Compound; Symmetry; System; Theory; Remark; Result
ilmenite-type ZnTiO3; R-3; (0001) in-plane biaxial strain of +2%; mBJ; doubtful; hole effective mass mh* harmonically averaged over directions 1.950 m_0
SnGeSe; P4/nmm; -; DFT-PBEsol; -; density of states N(E) averaged over approximately EF ± 0.2 eV 0.319 states/eV per atom